Computed values

slab model of the antipolar orthorhombic Pbca ZrO2 (010) surface (free-standing, 6 cation layers), indexed with a = 10.1 Å, b = 5.3 Å, c = 5.1 Å, coverage of 2 H2O per 51 Å² on each surface by PBEsol on r2SCAN+rVV10 geometries (remark: not checked against measurements; sensitive to the arrangement of H) => vacuum-level difference ΔE_vac between the two sides (absolute value) 0.00 eV
a free-standing (010) film of 6 cation layers cut from monoclinic (P21/c) Hf0.5Zr0.5O2, Hf and Zr in alternate planes, with 1 HF taken up on each face per 27 Å² cell by r2SCAN on r2SCAN+rVV10 geometries (remark: not checked against measurements; sensitive to the arrangement of H) => vacuum-level difference ΔE_vac between the two sides (absolute value) 0.00 eV
vacuum-separated HfO2 (011) slab containing 8 cation layers and constructed from the monoclinic structure (space group P21/c), HCl coverage of 3 per 37 Å² on each side by r2SCAN on r2SCAN+rVV10 geometries (remark: not checked against measurements; some molecules are loosely bound and turn easily; sensitive to the arrangement of H) => vacuum-level difference ΔE_vac between the two sides (absolute value) 0.00 eV